First-principles data

Ba3ZrTi2O9 [P-3m1], +1.5% shear strain between [0001] and [1-100]; PET-MAD-S 1.6+D3(BJ) (machine-learned potential); E$_{strain}$: 1.010 meV atom⁻¹; σ$_{shear}$: 1.639 GPa
stannic selenide (SnSe$_2$), two-dimensional (2D) nanosheet; HSE; conduction band minimum below the vacuum level: 5.02 eV
In3P2As [Cm], Cm order with 50% unlike pairs; r²SCAN; lattice constant a: 15.65 Å; lattice parameter b: 4.216 Å; lattice constant c: 10.06 Å; ρ: 5.004 g/cm³; average distance from each atom to its closest neighbor: 2.570 Å; interaxial angle β in the conventional cell: 105.7 degrees
tetragonal Sn$_3$Si [P$\bar{4}$m2, No. 115], (100) in-plane biaxial strain of -3%; GGA-PBE; atomic volume: 31.0 Å³/atom
hexagonal AuNiO$_2$ [P6$_3$/mmc, No. 194], +1.5% [1$\bar{1}$00] uniaxial strain; GGA-PBEsol; lattice constant a: 2.950 Å; lattice constant c: 12.02 Å; ρ: 10.66 g/cm³; average distance from each atom to its closest neighbor: 1.964 Å; min. Au–1NN distance: 2.045 Å; distance from gold to the furthest atom in its first coordination sphere: 2.045 Å
trigonal TiReS$_3$Te [P3m1, No. 156]; MACE-MPA-0 (machine-learned potential) (remark: doubtful: it includes the strain energy of another functional's geometry); ΔE$_f$: -0.54 eV/atom
L10 TiGa, [001] axis strained by +2.4%, remaining dimensions unchanged; GGA-PBE (remark: without LO-TO splitting); highest Γ-point phonon frequency: 242 1/cm
tetragonal InAlP$_2$ [P$\bar{4}$m2, No. 115]; GGA-PBEsol; computed energy band gap: 1.50 eV; vs lab value: Al0.5In0.5P (alloy, F-43m): smallest direct gap 2.61 eV (film, 6e+17 carriers per cm³, p-type cladding layer in laser structure, photoreflectance)
monoclinic Ti$_2$TaCo$_3$ [Cm, No. 8]; r²SCAN; min. Co–1NN distance: 2.396 Å; distance from cobalt to the furthest atom in its first coordination sphere: 2.959 Å
tetragonal TaNb$_2$P$_3$ [I4/mmm, No. 139], pressure: 12 GPa; GGA-PBE; N(E) within ~0.2 eV of E$_F$: 0.682 states/eV per atom
cubic SrCaTi$_2$O$_6$ [Fm$\bar{3}$m, No. 225]; MACE-MPA-0 (machine-learned potential); ΔE$_f$: -3.26 eV/atom
monoclinic Mn$_2$SeTe [Cm, No. 8], (010) in-plane biaxial strain of +2%; GGA-PBEsol; largest single-site spin moment (m$_{max}$): 4.049 Bohr magnetons; E$_{strain}$: 3.338 meV atom⁻¹; ⟨σ$_∥$⟩ (tension positive): 1.120 GPa
VWSe4, sheet; DFT-LDA (remark: doubtful: the smearing may have much effect on the result); net magnetization: 0.00 μ_B/atom
Mg3SSeTe [P3m1]; PBE+D3(BJ) (remark: doubtful: it includes the strain energy of another functional's geometry); ΔE$_f$: -1.13 eV/atom
trigonal CoRhNiAl$_3$ [P3m1, No. 156]; WC; net magnetization: 0.09 μ_B/atom
InBN2 [R3m]; PET-MAD-S 1.6 (machine-learned potential) (remark: without LO-TO splitting); highest Γ-point phonon frequency: 1166 1/cm
15R-zinc monosulfide, -1.2% [11$\bar{2}$0] uniaxial strain; mBJ; effective mass of electrons: 0.27 m_e; vs lab value: unstrained ZnS (phase not stated): electron mass 0.28 m_e (300 K)
monoclinic Co$_3$Bi$_2$S$_2$ [C2/m, No. 12]; GGA-PBE; atomic volume: 18.4 Å³/atom
orthorhombic Cd$_2$HgTe$_3$ [F222, No. 22]; GGA-PBE; lattice constant a: 6.633 Å; lattice parameter b: 6.636 Å; lattice constant c: 19.87 Å; ρ: 6.137 g/cm³; average distance from each atom to its closest neighbor: 2.869 Å
rhombohedral anhydrous lithium hydroxide (LiOH) [R3m, No. 160], -1.5% [0001] uniaxial strain; SevenNet-l3i5 (machine-learned potential); E$_{strain}$: 0.478 meV atom⁻¹; uniaxial stress σ (positive in tension): -1.252 GPa
monoclinic In$_3$AlN$_4$ [Pm, No. 6], +1% [100] uniaxial strain; r²SCAN; atomic volume: 14.3 Å³/atom
delta-titanium(II) hydride, +1.2% [111] uniaxial strain; WC; N(E) within ~0.2 eV of E$_F$: 0.554 states/eV per atom; Fermi-surface average of v$_F$: 1.865 10⁵ m/s
trigonal Sn$_2$SSe$_3$ [P$\bar{3}$m1, No. 164], (0001) in-plane biaxial strain of +3%; PBE+D3(BJ); atomic volume: 25.3 Å³/atom
monoclinic MnFeGaAs [P2$_1$, No. 4], (010) in-plane biaxial strain of +1.5%; GGA-PBEsol; net magnetization: 0.76 μ_B/atom